Formula	Space group	Case	Method	Remark	Substitution energy [eV]
strontium scandium titanium oxide SrSc2TiO6	No. 31	substitutional Y impurity at the Sr site (YSr), sublattice concentration 1/4	r2SCAN+D3(BJ)-ATM	doubtful: it includes the strain energy of another functional's geometry	-0.63